Simulation summary

ordered In0.5Al0.5N in P-6m2, at the lattice parameters of ScAlN2 / PBE / hole mass (harmonic mean over directions) 0.606 m_e
Cl1 Hg1 N1 in P21/c, at a pressure of 4 GPa / PW91 / hole mass (harmonic mean over directions) 0.431 m_e
ordered Si0.5Ge0.5 in P21/m / PBE / hole mass (harmonic mean over directions) 0.131 m_e
ScGaN2 in R-3m, on the lattice of ScAlN2 / PBE / hole mass (harmonic mean over directions) 0.617 m_e
tetragonal perovskite BaTiO3, +1% strain along the [100] axis, no transverse cell relaxation / PBE (remark: doubtful) / hole mass (harmonic mean over directions) 1.281 m_e
ordered ZnS0.75Se0.25 in Pm / PBE+D3 / hole mass (harmonic mean over directions) 0.386 m_e
h-BN in P63/mmc, -1.5% biaxial strain in the (0001) plane / non-SCC DFTB+LJ (tight binding) (remark: doubtful) / hole mass (harmonic mean over directions) 0.894 m_e
Zn4SiGe3N8 in P1, +2.4% uniaxial strain along [010], other dimensions held / r2SCAN+D3(BJ) / hole mass (harmonic mean over directions) 1.271 m_e / energy relative to the unstrained cell 5.201 meV/atom / uniaxial stress, positive in tension 5.969 GPa